DFT results

At the HISS level, GdInPd4 [F-43m, No. 216] shows a computed band gap of 0.00 eV.

According to DFT (PBEsol), a neutral In vacancy defect in Cu2In2PdPtZr2 [P-4m2, No. 115] (32-atom simulation cell) has a density of states within about 0.4 eV of the Fermi energy of 0.525 states/eV per atom.

According to PET-OMat-S (machine-learned potential), a neutral Sn vacancy in BaAu2AlSn [P4/nmm] (30-atom cell, from the pure elements) has a defect formation energy of 0.90 eV.

At the r2SCAN+rVV10+SOC level, Ga6S2SeTe3 [Cm, No. 8] shows an electron band mass of 0.37 m0.